Q: What does PBE+rVV10L give for rhombohedral Cd2PbGeO6 in R3 (remark: doubtful: it includes the strain energy of another functional's geometry)?
A: The formation energy per atom is -1.2 eV/atom.

Task: estimate the PET-OMat-S (machine-learned potential) result for cubic ThOs2 in Fd-3m.
Answer: formation energy per atom -0.3 eV/atom

Q: What does vdW-DF-cx give for orthorhombic CoNi3 in Cmmm (remark: doubtful: it includes the strain energy of another functional's geometry)?
A: The formation energy per atom is 0.0 eV/atom.

Task: estimate the DFT-LDA result for TiNbCo4 in F-43m (remark: doubtful: it includes the strain energy of another functional's geometry).
Answer: formation energy per atom -0.3 eV/atom

Q: What does WC give for tetragonal NaTi2CAs in P4mm (remark: doubtful: it includes the strain energy of another functional's geometry)?
A: The formation energy per atom is -0.4 eV/atom.

Task: estimate the PET-OMAD-S (machine-learned potential) result for AlBAs2 in C2/m (remark: doubtful: it includes the strain energy of another functional's geometry).
Answer: formation energy per atom 0.1 eV/atom

Q: What does DFT (PBEsol) give for orthorhombic NiIn3 in Immm?
A: The formation energy per atom is 0.0 eV/atom.

Measurements on Mg2SiO4 (Fd-3m) find a formation enthalpy of -2133.2 kJ/mol (γ (spinel), 298 K, assessed from calorimetry and phase equilibria).
Task: estimate the DFT (PBE) result for Mg2SiO4 in Fd-3m.
Answer: formation energy per atom -2.8 eV/atom

Q: What does SevenNet-0 (machine-learned potential) give for tetragonal PbSrTi2O6 in P4/mmm?
A: The formation energy per atom is -2.8 eV/atom.

Task: estimate the DFT (r2SCAN) result for Pb2SnTiO6 in P4/mmm (remark: doubtful: it includes the strain energy of another functional's geometry).
Answer: formation energy per atom -2.1 eV/atom

Q: What does DFT (PBE) give for hexagonal HfCrNi2B2 in P-62m?
A: The formation energy per atom is -0.5 eV/atom.

Q: What does DFT-LDA give for Co2Ni2SiGe in P3m1?
A: The formation energy per atom is -0.3 eV/atom.

Task: estimate the DFT (PBE) result for Ba3ZrTi2O9 in Amm2.
Answer: formation energy per atom -3.2 eV/atom

Q: What does DFT (PBEsol) give for cubic Ag4OS in P-43m?
A: The formation energy per atom is 0.0 eV/atom.

Task: estimate the LAK result for trigonal ordered ZnS0.5Se0.5 in P3m1 (remark: doubtful: it includes the strain energy of another functional's geometry).
Answer: formation energy per atom -1.0 eV/atom

Task: estimate the PET-OMAD-S (machine-learned potential) result for HfSnSe4 in P2/m (remark: doubtful: it includes the strain energy of another functional's geometry).
Answer: formation energy per atom -0.8 eV/atom